{"formula": "hydroxylated monoclinic HfO2(001), with 7.6 bridging OH per nm², then modified (OH replaced by Cl: 0.9 per nm²)", "case": "recoil ejection of Cl from the surface, kick along the outward normal to the Cl atom, which has 2 Cl-Hf bonds to the surface and is outermost, 1.06 nm² cell at 0 K", "xc": "r2SCAN", "mean Cl–Hf anchoring bond length, pre-kick [angstrom]": 2.65, "pre-kick Bader charge of the kicked Cl [e]": -0.68, "average QTAIM charge of the Hf atoms directly bonded to it before the impulse [e]": 2.58}